Pb3CuHf5 in No. 193, Ta replacing Hf (Ta(Hf)) (8-fold site), x_Ta = 10% | HSE06 hybrid DFT | density of states within about 0.4 eV of the Fermi level 0.567 states/eV per atom
Mo3Al8 in C2/m | HSE06 hybrid DFT | density of states within about 0.4 eV of the Fermi level 0.070 states/eV per atom
hexagonal perovskite Ru2LaBa3O9, neutral O self-interstitial (O(i)), 30-atom simulation cell | DFT (PBEsol) | density of states within about 0.4 eV of the Fermi level 0.365 states/eV per atom | spin polarisation near the Fermi level -47.75 % | net spin moment of the cell 5.998 μB | largest spin moment on one atom 0.888 μB
CuIrBa2O6 in No. 225, Co replacing Cu (Co(Cu)), sublattice concentration 1/4 | r2SCAN meta-GGA (remark: doubtful: the run may have ended in a false, metastable or unconverged electronic or spin state) | density of states within about 0.4 eV of the Fermi level 0.344 states/eV per atom | spin polarisation near the Fermi level -33.44 %
FePt12In3 in P4/mmm | DFT (PBEsol) | density of states within about 0.4 eV of the Fermi level 0.703 states/eV per atom | spin polarisation near the Fermi level -0.24 % | largest spin moment on one atom 3.345 μB
hexagonal close-packed Ni, Si substitutional (Si(Ni)), sublattice concentration 1/36 | r2SCAN meta-GGA | density of states within about 0.4 eV of the Fermi level 1.350 states/eV per atom | spin polarisation near the Fermi level -74.51 % | largest spin moment on one atom 0.734 μB
AuGa2Se4 in P-42m, Si substituting for Ga, 1 in 8 | r2SCAN meta-GGA | density of states within about 0.4 eV of the Fermi level 0.417 states/eV per atom
NiPdV2 in No. 65 | r2SCAN+rVV10 | density of states within about 0.4 eV of the Fermi level 0.886 states/eV per atom
Mo6W5V in No. 71 | DFT (PBEsol) | density of states within about 0.4 eV of the Fermi level 0.506 states/eV per atom
Ga3Co2Fe3 in No. 160, neutral antisite Co on the Fe sublattice (Co(Fe)) (next to 6 Co, 1 Fe and 7 Ga), 48-atom simulation cell | vdW-DF2 | density of states within about 0.4 eV of the Fermi level 0.775 states/eV per atom | net spin moment of the cell 0.051 μB | largest spin moment on one atom 2.528 μB
ZrHfCTe in No. 186 | optB88-vdW | density of states within about 0.4 eV of the Fermi level 0.269 states/eV per atom
Al6Co3RhRu2 in No. 6, neutral Co vacancy (V(Co)) (site 1 of 3), 36-atom simulation cell | r2SCAN meta-GGA | density of states within about 0.4 eV of the Fermi level 0.350 states/eV per atom
hcp Fe in P63/mmc, Ga substituting for Fe, 1 in 36 | DFT (PBEsol) (remark: doubtful: it relaxed to a cell whose proportions differ from the given one's by over 8%) | density of states within about 0.4 eV of the Fermi level 1.202 states/eV per atom | spin polarisation near the Fermi level 1.16 % | net spin moment of the cell 3.436 μB | largest spin moment on one atom 1.048 μB
Cu4Ca2GeAs3 in No. 115 | DFT-LDA | density of states within about 0.4 eV of the Fermi level 0.284 states/eV per atom
Cu3LaBa2O7 in No. 99 | optB88-vdW | density of states within about 0.4 eV of the Fermi level 0.382 states/eV per atom
Ga2InZr2 in No. 127, Al replacing Ga (Al(Ga)), sublattice concentration 1/12 | r2SCAN+SOC | density of states within about 0.4 eV of the Fermi level 0.446 states/eV per atom
Zn7Ir5Sr in No. 5, In replacing Zn (In(Zn)) (next to 5 Ir, 1 Sr and 4 Zn), sublattice concentration 1/14 | DFT (PBEsol) | density of states within about 0.4 eV of the Fermi level 0.576 states/eV per atom
Ga4InAg3Sr2 in No. 115, neutral In self-interstitial (In(i)), 30-atom simulation cell | rev-vdW-DF2 | density of states within about 0.4 eV of the Fermi level 0.393 states/eV per atom
Y3InN2 in P63/mmc, Ti substituting for Y (3-fold site), 1 in 18 | HSE06 hybrid DFT | density of states within about 0.4 eV of the Fermi level 0.272 states/eV per atom
La2Ir5B4 in Fmmm, Ag substituting for Ir (site 2 of 3), 1 in 15 | r2SCAN meta-GGA | density of states within about 0.4 eV of the Fermi level 0.334 states/eV per atom
Au2Co3Ru4 in No. 42 | DFT (PBEsol) (remark: not the ground state) | density of states within about 0.4 eV of the Fermi level 1.222 states/eV per atom | spin polarisation near the Fermi level -5.95 % | largest spin moment on one atom 1.591 μB | energy of mixing from Ru4Au5 and Ru4Co5 in the I4/mmm structure 47.18 meV/atom
Al3NiPt4Y2 in No. 115 | vdW-DF2 | density of states within about 0.4 eV of the Fermi level 0.570 states/eV per atom
body-centered cubic Na | SOGGA (remark: doubtful) | density of states within about 0.4 eV of the Fermi level 0.537 states/eV per atom
VRu2Zn in Fm-3m, neutral Zn vacancy, 32-atom cell | HSE06 hybrid DFT | density of states within about 0.4 eV of the Fermi level 0.705 states/eV per atom
Pd2Mg4Ca in No. 136, Sn replacing Mg (Sn(Mg)), sublattice concentration 1/16 | DFT (PBEsol) | density of states within about 0.4 eV of the Fermi level 0.409 states/eV per atom
OsLaRb2O6 in No. 225, Zr replacing La (Zr(La)), sublattice concentration 1/4 | r2SCAN meta-GGA | density of states within about 0.4 eV of the Fermi level 0.506 states/eV per atom
Nb3Cu in P4/nmm, neutral Nb vacancy (next to 1 Cu and 13 Nb), 32-atom cell | DFT (PBEsol) | density of states within about 0.4 eV of the Fermi level 0.879 states/eV per atom
Ir4Zr3 in No. 148, Mn replacing Ir (Mn(Ir)) (14-fold site), sublattice concentration 1/16 | OFR2 | density of states within about 0.4 eV of the Fermi level 0.631 states/eV per atom | spin polarisation near the Fermi level -1.62 % | net spin moment of the cell 4.828 μB | largest spin moment on one atom 3.942 μB
Pd2Mo in No. 139 | DFT (PBEsol) | density of states within about 0.4 eV of the Fermi level 0.733 states/eV per atom
In2Pt3 in No. 194, Lu replacing In (Lu(In)) (site 1 of 3), sublattice concentration 1/16 | r2SCAN+SOC | density of states within about 0.4 eV of the Fermi level 0.237 states/eV per atom
MoRu3Ge4 in R3 | SCAN | density of states within about 0.4 eV of the Fermi level 0.602 states/eV per atom
LaPt2Ni in C2/m, Y substituting for La (20-fold site), 1 in 9 | SOGGA | density of states within about 0.4 eV of the Fermi level 0.777 states/eV per atom | spin polarisation near the Fermi level -5.34 % | net spin moment of the cell 1.938 μB | largest spin moment on one atom 0.206 μB